## (101) surface of α-cristobalite SiO2 with a surface NH2 density of 4.9 nm⁻², reaction N-H* + SiMe3(NMe2) → N-SiMe3* + HNMe2 (first ligand exchange), A = 1.63 nm² per surface cell
RPBE//r2SCAN+rVV10 results
remark: not checked against measurements; the surface is metastable, as it has a lower form
adsorption energy before reaction (negative if bound): 0.25 eV
reaction energy (from the separated reactants to the separated products): -0.11 eV
reaction energy (from the separated reactants to the adsorbed products, before desorption): 0.14 eV
desorption energy of the gaseous product: -0.25 eV